Simulation summary

- perovskite SrZrO3, (110) film at -2% biaxial strain, space group Pnma, pseudocubic axes a ≤ b: r²SCAN+rVV10 (remark: not checked against measurements; from finite fields, so perhaps 2-3% low) optical permittivity along a 4.27, optical permittivity along b 4.27, optical permittivity along c 4.23
- single Ni atom on free-standing ML 1T-TiS$_{2}$ with a top-bottom S vacancy pair at the shortest possible separation: r²SCAN+rVV10 (remark: not checked against measurements; the empty opening is metastable; a trap on the path costs more to leave) barrier to pass through the sheet from where it lands 1.13 eV